First-principles data

compound	method	remark	site-to-site variation (standard deviation) of the +1/-1 defect level [eV]
amorphous InGaZnO$_{4}$ with one O atom replaced by F	HISS	a learned potential made the glass; not checked against measurements; some sites trap no further electrons; some of its traps are shallow in r2SCAN, and may ionise in a larger cell	0.42